Simulation summary

1. ScZrRuPt [F-43m], -1% biaxial strain in the (001) plane: GGA-PBEsol minimum optical phonon frequency ω_min at the Γ point (imaginary modes negative) 109.2 1/cm
2. In2ScAl2N5 [R3m], on the lattice of In2GaAl2N5: r²SCAN minimum optical phonon frequency ω_min at the Γ point (imaginary modes negative) 53.81 1/cm, mean electronic dielectric constant ε∞ 5.632, orientationally averaged refractive index in the long-wavelength limit 2.373
3. Mg2Hg2ZnS5 [R3m], -2.25% biaxial strain in the (11-20) plane, other dimensions held: GGA-PBEsol minimum optical phonon frequency ω_min at the Γ point (imaginary modes negative) 15.31 1/cm
4. Zr3Pd4Sb4 [I-42m]: GGA-PBEsol minimum optical phonon frequency ω_min at the Γ point (imaginary modes negative) 92.93 1/cm